We ran r2SCAN on the bcc Mo Σ13 (510)[001] symmetric tilt grain boundary containing Si (most energetically favourable interstice, solute density of one atom per 0.76 nm²) (remark: this method missed its lab check) and found that its segregation energy relative to a substitutional site in bulk Mo (negative = favorable segregation) is -1.05 eV.